Computed values

* Cd$_{2}$HgCl$_{6}$ [Immm]: GGA-PBEsol enthalpy of formation -1.12 eV atom⁻¹
* CoAg [Pm-3m]: MACE-MPA-0 (machine-learned potential) enthalpy of formation 0.57 eV atom⁻¹